Computed values

r2SCAN meta-GGA gives a neutral W vacancy in LiYbW2O8 (space group P2/c) (48-atom cell) a density of states N(E) averaged over approximately E$_F$ ± 0.4 eV of 0.105 states/eV per atom.

DFT-LDA predicts that Sb incorporated on the W sublattice (site 1 of 3) in TaW$_3$S$_5$Se$_3$ (space group P3m1, No. 156) (sublattice concentration 1/9) has a density of states N(E) averaged over approximately E$_F$ ± 0.4 eV of 0.273 states/eV per atom.

r2SCAN+SOC gives neutral interstitial He in PuCl$_3$ (space group P6$_3$/m, No. 176) (24 atoms per supercell) (remark: doubtful) a density of states N(E) averaged over approximately E$_F$ ± 0.4 eV of 0.670 states/eV per atom.

r2SCAN+SOC predicts that Bi substituting for Hf in HfNi2Si2 (space group I4/mmm) (1 in 5) has a density of states N(E) averaged over approximately E$_F$ ± 0.4 eV of 0.483 states/eV per atom.

HSE06 hybrid DFT predicts that Ni$_2$AuAgSn$_4$ (space group C2/m, No. 12) has a density of states N(E) averaged over approximately E$_F$ ± 0.4 eV of 0.341 states/eV per atom.

vdW-DF-cx predicts that Ir substituting for Al in Al (space group I4/mmm) (1.56% Ir) has a density of states N(E) averaged over approximately E$_F$ ± 0.4 eV of 0.379 states/eV per atom.

DFT (PBEsol) gives a neutral W-on-Ta antisite defect (site 1 of 2) in TaWMoP$_3$ (space group Pmm2, No. 25) (48 atoms per supercell) a density of states N(E) averaged over approximately E$_F$ ± 0.4 eV of 0.376 states/eV per atom.

DFT-LDA predicts that a neutral Ge monovacancy (site 1 of 6) in Sn$_3$Ge$_3$Si (space group P1, No. 1) (42 atoms per supercell) has a density of states N(E) averaged over approximately E$_F$ ± 0.4 eV of 0.202 states/eV per atom.

r2SCAN meta-GGA gives neutral interstitial N in La$_3$In$_3$Ga (space group P-1, No. 2) (28 atoms per supercell) a density of states N(E) averaged over approximately E$_F$ ± 0.4 eV of 0.711 states/eV per atom.

rMS-RPBEl predicts that P substituting for Te in LaYBiTe (space group R3m) (1 in 7) has a density of states N(E) averaged over approximately E$_F$ ± 0.4 eV of 0.411 states/eV per atom.

r2SCAN meta-GGA predicts that a neutral Mn monovacancy in Mn$_2$Zr$_2$CGe$_2$ (space group I4/mmm, No. 139) (35 atoms per supercell) has a density of states N(E) averaged over approximately E$_F$ ± 0.4 eV of 0.465 states/eV per atom, a spin polarization near the Fermi level of -14.14 %, a net magnetic moment of the simulation cell (spin only) of 29.89 μ_B and a maximum local spin moment of 3.151 μ_B.

HSE12s predicts that Ag incorporated on the Au sublattice in Pd$_2$NiAu (space group P4/mmm, No. 123) (25% Ag-doped) has a density of states N(E) averaged over approximately E$_F$ ± 0.4 eV of 0.225 states/eV per atom, a spin polarization near the Fermi level of -18.26 %, a net magnetic moment of the simulation cell (spin only) of 7.507 μ_B and a maximum local spin moment of 1.701 μ_B.

r2SCAN meta-GGA gives Al incorporated on the Zr sublattice (site 2 of 2) in Zr$_2$Ta$_2$WC$_5$ (space group Cm, No. 8) (sublattice concentration 1/6) a density of states N(E) averaged over approximately E$_F$ ± 0.4 eV of 0.264 states/eV per atom.

OFR2 gives Zr$_4$Co$_7$Ge$_3$Si$_3$ (space group R3m, No. 160) a density of states N(E) averaged over approximately E$_F$ ± 0.4 eV of 0.523 states/eV per atom.

HSE06 hybrid DFT gives Ca$_2$MgZn$_3$ (space group P6$_3$/mmc, No. 194) a density of states N(E) averaged over approximately E$_F$ ± 0.4 eV of 0.442 states/eV per atom.

SOGGA gives Sr substituting for Ba in BaMg2Ga6 (space group Immm) (1 in 4) a density of states N(E) averaged over approximately E$_F$ ± 0.4 eV of 0.329 states/eV per atom.